DFT results

| crystal | symmetry | case | theory | remark | result |
|---|---|---|---|---|---|
| the a fault with a vector of about [0.67 -0.33 0.16], which began as the Al-rich antiphase boundary on (1 1 1) with displacement vector 1/2[1 -1 1] in CsCl-type IrAl | - | - | r²SCAN + Landauer transport | this method missed its lab check on pure metals' clean boundaries; it slid to another displacement vector as it relaxed; may not be converged | specific resistance 5.75 fΩ m²; mean electron reflection probability 64.1 %; Landauer conductance per area 0.1116 ×10¹⁵ S/m² |
| amorphous 2:1:1 indium-gallium-zinc oxide | - | In atom (bonded to 6 O at 2.08 to 2.26 Å), defect-free, quenched sample 2 | DFT-r2SCAN | such values missed their lab check, which had only other elements; a learned potential made the glass | quadrupole coupling C_Q of ¹¹⁵In 187 MHz; field-gradient asymmetry η 0.31 |
| intermediate complex in the ligand exchange RuF5 + AlCl3 → RuClF4 + AlCl2F in the gas phase | - | quartet, with both the old and the new bonds, off the path | ωB97X-D3(BJ) | spin-contaminated | Al-F distance (bond that the reaction forms) 1.78 Å; Al-F Mayer bond order (bond that the reaction forms) 0.64 |
| NiRhAs | P4/nmm | r2SCAN structure | DFT-HSE06 | - | ballistic conductance per area (across the (001) plane) 0.211 ×10¹⁵ S/m²; ballistic conductance per area (across the (100) plane) 0.272 ×10¹⁵ S/m²; ballistic conductance per area (across the (110) plane) 0.250 ×10¹⁵ S/m²; ballistic conductance per area (across the (101) plane) 0.252 ×10¹⁵ S/m²; ballistic conductance per area (across the (111) plane) 0.244 ×10¹⁵ S/m² |
| wurtzite AlN alloyed with Zn and Zr at 4.17% and 4.17% of the cation sites, respectively | - | stress-free, one quasi-random Al44Zn2Zr2N48 cell, single domain | DFT-r2SCAN | not checked against measurements | elastic constant C11 380 GPa; elastic constant C12 139 GPa; elastic constant C13 111 GPa; elastic constant C33 351 GPa; elastic constant C44 114 GPa |
| reaction TaBr* + H* → Ta* + HBr* on Al-terminated Al3Ta(110) | - | - | rev-vdW-DF2 | this method puts whole depositions too far uphill | reaction energy (each species adsorbed separately) 2.07 eV |
| the gas-phase oxidative addition RuH2(PF3)3 + H2 → RuH4(PF3)3 | - | - | ωB97X-D3(BJ) | a species has a lower, rearranged form | reaction entropy at 298 K and 1 bar -120.6 J/(mol K); zero-point contribution to the reaction enthalpy 12.5 kJ/mol |
| zinc-blende SiC | - | C-site O, charge +1, 1 unpaired electron, no free-carrier scattering, 1e20 defects/cm³ | HSE06 (partly with r²SCAN force constants) + T-matrix and Boltzmann transport | the same calculation in r2SCAN missed its lab check on dopants that give free carriers; the defect's scattering is probably a little low; leaves out scattering by the defect's spin or reorientation | reduction of the lattice thermal conductivity at 300 K 48 %; added thermal resistivity at 300 K 1.7 m K/kW |